Computed values

formula; symmetry; theory; remark; energy of mixing from Sr4Sb2O and Pb4Sb2O in the I4mm structure [meV/atom]
Sr2Pb2Sb2O; I4mm, No. 107; SevenNet-0 (machine-learned potential); doubtful: the cell and its end members may not have kept one structure; -49.26